Simulation summary

[DFT (PBEsol)] AgHf2 (space group I4/mmm): near-Fermi-level density of states (DOS, window half-width ≈ 0.2 eV) = 0.419 states/eV per atom, average Fermi velocity = 4.684 10⁵ m/s, direction-averaged Drude plasma frequency = 3.720 eV, in-plane Drude plasma frequency = 3.668 eV, Drude plasma frequency for light polarized along c = 3.822 eV, mean ρ0 × λ over crystal directions = 18.93 10⁻¹⁶ Ω m²